First-principles data

Calculations on a Si dangling bond (backed by three Si, a centre of the Pb family) near the interface of interface between Si2N2O and Si(001) (0.8 Å into the Si from interface 1, total charge 0, reaction: Si-H + H′2 → Si-H′ + HH′) with HISS (remark: one path at one site in one model; the same calculation in HSE06 missed its lab check) yield a forward energy barrier of 2.62 eV, an ETS − EFS of 2.74 eV and a reaction energy, ΔE of -0.12 eV.
With r²SCAN+rVV10, we obtain for O vacancy near the amorphous SiO2/amorphous InGaZnO4 interface (5.9 Å into the amorphous SiO2 from interface 2, total charge 0, reaction: Si-Si + HF → Si-F + H-Si) (remark: one path at one site in one model; may include a change elsewhere in the stack; the reactants have a lower arrangement; not checked against measurements) a forward energy barrier of 1.53 eV and a reaction energy, ΔE of -0.55 eV.
Calculations on Ge dangling bond back-bonded to two Ge and one O near the GeO2/Ge(001) interface (0.9 Å into the Ge from interface 1, total charge 0, reaction: Ge-H → H in one of that atom's back bonds) with HISS (remark: one path at one site in one model; the bonds that change differ from those named; not checked against measurements) yield a forward energy barrier of 1.62 eV, an ETS − EFS of 0.70 eV and a reaction energy, ΔE of 0.92 eV.
With RPBE, we obtain for non-defect Hf-O bond near the interface of a-InGa3Zn2O8 covered by a-HfO2 (1.6 Å into the amorphous HfO2 from interface 2, total charge 0, reaction: Hf-O + HF → Hf-F + H-O) (remark: one path at one site in one model; the start was held apart, and is no minimum; a doubtful saddle; no saddle lies above both ends; more than one step, with one saddle converged; not checked against measurements) a forward energy barrier of 0.00 eV.